Calculated properties

rVV10 predicts that NbWZr2S8 in P3m1 has a formation energy per atom of -1.21 eV/atom. r2SCAN+SOC predicts that Pb3Sn3S4Se2 in P3m1 (under uniaxial strain of -1% in the [11-20] direction) (remark: doubtful: the cells may differ in a second way, such as a distortion that only some of them made, so their differences needn't come from the stated change) has an E_strain of -0.182 meV/atom. PBEsol gives Cr5Ga2C3 in R-3m a density of states within about 0.2 eV of the Fermi energy of 0.996 states/eV per atom. LDA predicts that MgNbRuAl in F-43m has a modulus of rigidity (Hill average) of 74.71 GPa, a Young's modulus (Voigt–Reuss–Hill average) of 196.1 GPa, an elastic stiffness coefficient c11 of 227.6 GPa, an elastic stiffness coefficient c12 of 147.4 GPa and an elastic stiffness coefficient c44 of 113.2 GPa.